cubic ordered ZnS0.25Se0.75 [P-43m, no. 215], at p = 2 GPa
functional: r2SCAN
calculated Eg (direct): 2.135 eV